## SrBi$_3$ in Pm$\bar{3}$m, Va$_{Sr}$ (q = 0), Sr-rich
r2SCAN+rVV10 results
formation energy before geometry optimization: 3.10 eV

## ordered Hf$_{0.5}$Ti$_{0.5}$N in P4/mmm, Va$_{Ti}$ (q = 0), Ti-rich
r2SCAN results
formation energy before geometry optimization: 2.80 eV
change in total magnetic moment: 0.0 μ_B

## Ca2CoRu3B4 in P-4m2, neutral Ca vacancy, Ca-rich
r2SCAN results
formation energy before geometry optimization: 3.82 eV
change in total magnetic moment: 0.0 μ_B

## In3AlN4 in Cm, neutral Al vacancy, Al-rich
r2SCAN results
formation energy before geometry optimization: 11.35 eV